DFT results

crystal	symmetry	system	functional	remark	result	experiment
SrCeN2	#166	-	r²SCAN	-	electron mass (in the ab plane) 12 m_e; electron mass (along c) 4.7 m_e	-
K2TeF6	P31c	-	r²SCAN	-	mean Bader basin volume (K) 19.1 Å³; mean Bader basin volume (Te) 15.9 Å³; mean Bader basin volume (F) 15.5 Å³	-
CdIn4Sb4Se	#160	-	r²SCAN+rVV10	-	volume 34 Å³/atom	-
MnSnVCl6	#163	-	HSE	-	calculated least direct gap 3.30 eV; calculated band gap with spin-orbit coupling 3.08 eV	-
MgNiSi3	#65	-	r²SCAN	elastically unstable	elastic constant (C44) -3.0 GPa; elastic constant (C55) 28.2 GPa; elastic constant (C66) 69.9 GPa	-
Sr2GaGe	#11	-	r²SCAN	metallic, and in good metals electrons carry most of the heat	bulk over shear modulus 1.33; longitudinal sound speed 4.17 km/s; transverse sound speed 2.56 km/s; mean sound speed 2.82 km/s; Debye temperature 271 K; minimum lattice thermal conductivity 0.54 W/(m K)	-
Ag2ZnSbS4	#82	-	r²SCAN	-	magnetisation 0.050 T; spin polarisation at Fermi level 29 %	-
UGe2	#65	-	r²SCAN	-	formation energy -0.4 eV/atom	formation enthalpy = -20.9 kcal/mol, or -0.302 eV/atom (298 K)
Sc5SbSe4	#71	121Sb Mössbauer resonance	r²SCAN	-	isomer shift against InSb (Sb) 1.61 mm/s; quadrupole coupling (Sb) 1.71 mm/s; field gradient Vzz (Sb) -3.90 ×10²¹ V/m²; field gradient's asymmetry (Sb) 0.27	-
ZrTaMn2Ir2Al2	#115	-	r²SCAN	-	sizes of spin moments (with spin-orbit coupling, Mn) 3.54 μB	-
Y4ScMg	#123	-	r²SCAN	-	electrons per atom (filled shells, Y 4d) 2.2; band centre from the Fermi level (filled shells, Y 4d) -0.92 eV; electrons per atom (filled shells, Sc 3d) 1.7; band centre from the Fermi level (filled shells, Sc 3d) -0.79 eV	-
AgAu3Sn2	Cmcm	-	r²SCAN	-	mean Bader basin volume (Ag) 20.3 Å³; mean Bader basin volume (Au) 23.2 Å³; mean Bader basin volume (Sn) 21.1 Å³	-
Rb2MgBr4	#139	-	r²SCAN+rVV10	-	mean Bader charge (Rb) 0.86 e; mean Bader charge (Mg) 1.72 e; mean Bader charge (Br) -0.86 e	-
MgSc2V2O8	#5	-	r²SCAN+U	-	electron mass (at 2° from c) 2.5 m_e; electron mass (at 2° from the normal to the bc plane) 42 m_e	-
Fe2ScSnO6	#1	-	r²SCAN+U shifted to the HSE06 gap	-	refractive index at 589 nm (nearly perpendicular to the ab plane) 2.17; refractive index at 589 nm (at 35° from b) 2.23; refractive index at 589 nm (at 7° from a) 2.23	-
Ti2V3C4	#12	-	r²SCAN	-	absorption of a small sphere in water (400 to 700 nm) 13 μm²/μm³; absorption of a small sphere in water (700 to 1350 nm) 5.2 μm²/μm³	-
Sr6RhPt	#163	-	r²SCAN	-	elastic constant (C11) 34.2 GPa; elastic constant (C12) 11.5 GPa; elastic constant (C13) 13.3 GPa; elastic constant (C33) 42.0 GPa; elastic constant (C44) 12.4 GPa; elastic constant (C15) -0.4 GPa	-
SrLaPd4Si4	#123	-	r²SCAN	-	bulk modulus 114 GPa	-
Cs2RbOCl	#63	-	r²SCAN+rVV10	-	formation energy -1.6 eV/atom	-
Mg4AuIn2	#139	-	r²SCAN	-	calculated band gap with spin-orbit coupling 0.00 eV	-
Ca3Mg2	P4/mbm	-	r²SCAN	-	states at the Fermi level per eV per atom of its element (Ca 3d) 0.83	-
Y6Mg5Ag	#65	-	r²SCAN	-	mean Bader charge (Y) 1.12 e; mean Bader charge (Mg) -0.90 e; mean Bader charge (Ag) -2.21 e	-
C14H13Cl2NO3	#2	-	r²SCAN+rVV10 shifted to the HSE06 gap	-	onset of direct absorption at 1 per μm 3.31 eV; calculated onset above band gap 0.00 eV; onset of direct absorption at 10 per μm 3.37 eV; direct absorption at 589 nm 0.00 per μm; efficiency of an ideal solar cell 0.5 μm thick by direct absorption 1.8 %	-
NaBa2AgO4	P4/mmm	-	r²SCAN shifted to the HSE06 gap	-	refractive index at 589 nm (across c) 2.30; refractive index at 589 nm (along c) 1.92	-